Simulation summary

ScPd₅Sn (101) surface (#123) by DFT (r2SCAN) → WF 4.4 eV